Calculations on (Ca, Si)-codoped w-GaN with Ca on 8.33% and Si on 8.33% of cation sites ((0001) thin film under 0% biaxial strain, one quasirandom Ga$_{40}$Ca$_4$Si$_4$N$_{48}$ supercell) with r2SCAN+rVV10 yield a mean Born effective charge of N (perpendicular to c) of -2.65 e and a mean Born effective charge of N (along c) of -2.78 e.